Calculated properties

| Crystal | System | Method | Remark | ²⁷Al quadrupolar coupling constant [MHz] | net spin within the atom's Voronoi cell [electrons] |
|---|---|---|---|---|---|
| AlN | Be–Ge complex (Be(Al)–Ge(Al)), charge -1, spin 1/2, about Cs symmetry, nucleus: Al with 4 N at 1.89 to 1.91 Å, 2.94 Å from the atom with the most spin, mean of 2 alike, the higher in isotropic coupling's size of 2 such | DD-PBE0 on HSE06 geometries | this charge is never the stable one | -2.04 | 0.034 |
| alpha-Al2O3 | Zn–H complex (Zn(Al)–H(i)), charge -1, spin 1/2, about C3 symmetry, nucleus: Al with 6 O at 1.88 to 1.97 Å and 1 H at 1.95 Å, 1.95 Å from the atom with the most spin | PBEsol on HSE06 geometries | this charge is never the stable one | 0.74 | 0.006 |